[r²SCAN, for the best-conducting or the mean polarisation] Ti4NiBi2 intermetallic (I4/mcm): lowest plasmon energy for the most conductive or the average polarisation = 16.74 eV
[r²SCAN, for the best-conducting or the mean polarisation] Ba2TaO4 (I4/mmm): lowest plasmon energy for the most conductive or the average polarisation = 1.96 eV
[r²SCAN, for the best-conducting or the mean polarisation] Th2Ru2Pb (Cmmm) (remark: above a zero of ε1 at 1.36 eV that is too damped to count): lowest plasmon energy for the most conductive or the average polarisation = 13.40 eV
[r²SCAN, for the best-conducting or the mean polarisation] SmNiSi3 (samarium nickel silicide) (Cmmm) (remark: above a zero of ε1 at 1.14 eV that is too damped to count): lowest plasmon energy for the most conductive or the average polarisation = 17.05 eV
[r²SCAN+rVV10, for the best-conducting or the mean polarisation] Y6CoBi2 intermetallic (Imm2): lowest plasmon energy for the most conductive or the average polarisation = 13.44 eV
[r²SCAN, for the best-conducting or the mean polarisation] Sr3Nb4O12 (strontium niobium oxide) (Im-3m): lowest plasmon energy for the most conductive or the average polarisation = 1.82 eV
[r²SCAN, for the best-conducting or the mean polarisation] Ni2BiS (P4/nmm) (remark: above a zero of ε1 at 6.09 eV that is too damped to count): lowest plasmon energy for the most conductive or the average polarisation = 9.86 eV
[r²SCAN+rVV10, for the best-conducting or the mean polarisation] Sc6SbSe4 (Cmcm) (remark: above a zero of ε1 at 2.11 eV that is too damped to count): lowest plasmon energy for the most conductive or the average polarisation = 17.54 eV
[r²SCAN, for the best-conducting or the mean polarisation] NaCl-type lanthanum monoselenide (remark: above a zero of ε1 at 2.05 eV that is too damped to count): lowest plasmon energy for the most conductive or the average polarisation = 11.33 eV
[r²SCAN, for the best-conducting or the mean polarisation] Sc2AsSe (P63/mmc) (remark: above a zero of ε1 at 1.27 eV that is too damped to count): lowest plasmon energy for the most conductive or the average polarisation = 10.45 eV
[r²SCAN, for the best-conducting or the mean polarisation] HfTiZnN (Cmcm) (remark: above a zero of ε1 at 1.55 eV that is too damped to count): lowest plasmon energy for the most conductive or the average polarisation = 16.42 eV
[r²SCAN, for the best-conducting or the mean polarisation] Sc2MgGa2 intermetallic (P4/mbm) (remark: above a zero of ε1 at 1.82 eV that is too damped to count): lowest plasmon energy for the most conductive or the average polarisation = 13.90 eV